Computed values

B3LYP-D4/C-PCM with no outer waters predicts that [In(C₂H₆O₇P₂)(OH)(H₂O)₃] dissolved in water (octahedral, singlet, ligand bound by 2 phosphoryl O, protonated at alcohol O and phosphoryl O ×2; ligand, in any protonation state: 1-hydroxyethane-1,1-diphosphonate) has a highest harmonic vibrational frequency of 3804 cm^-1.